DFT results

Compound	System	Functional	Remark	Result
In-Ga-Zn oxide (amorphous, 3:2:1 metal atomic ratio)	O atom (neighbours Ga at 1.85 Å (which has 4 O), In at 2.15 Å (5 O), In at 2.28 Å (6 O)), defect-free, melt-quenched sample 6	HSE06 ΔSCF on r2SCAN geometries	not checked against measurements; a learned potential made the glass	ΔEB(O 1s) with respect to the pristine-film O average 0.01 eV
amorphous In-Zn-O with In:Zn = 1:3	O atom (of a hydroxyl; neighbours Zn at 2.07 Å (which has 4 O), In at 2.22 Å (6 O), In at 2.35 Å (6 O); H at 0.974 Å; 0.97 Å from the defect) at interstitial H (charge +1; as a hydroxyl; nearest metals Zn at 2.4 Å, In at 2.5 Å, Zn at 2.5 Å, In at 2.6 Å and Zn at 3.0 Å)	r2SCAN ΔSCF	a learned potential made the glass; without the cell's charged background, about 0.2 eV higher per unit of positive charge	ΔEB(O 1s) with respect to the pristine-film O average 2.03 eV
fluorinated monoclinic HfO2(001), with 7.6 bridging F per nm²	O atom (bonded to Ru, and to Hf of the surface) of intact adsorbed RuO4, coverage 0.95 per nm²	r2SCAN ΔSCF on r2SCAN+rVV10 geometries	not checked against measurements; one of several forms of this termination; the surface is metastable, as it has a lower form; less sure, as electrons probably drifted into a level that the hole pulls down	EB(O 1s) − EB(O 1s, O bonded to Ru in RuO4 gas) -1.02 eV; screening contribution to the O 1s binding energy shift with respect to O bound to Ru in gaseous RuO4 -1.66 eV
amorphous In-Zn-O with In:Zn = 1:5	O atom (neighbours Zn at 1.97 Å (which has 4 O), In at 2.07 Å (5 O), Zn at 2.08 Å (5 O)), defect-free, melt-quenched sample 6	HSE06 ΔSCF on r2SCAN geometries	not checked against measurements; a learned potential made the glass	ΔEB(O 1s) with respect to the pristine-film O average -0.51 eV